Computed values

DFT-HSE06 run on ordered In0.75Ga0.25N in P63mc finished: calculated electronic band gap = 1.1 eV